Calculated properties

crystal, symmetry, functional, mh* (3° from c*) [mₑ], effective mass of holes in the b direction [mₑ], hole effective mass at 3° from the a axis [mₑ]
TlMnSbS3, P21/m, r2SCAN+rVV10, 0.65, 1.5, 11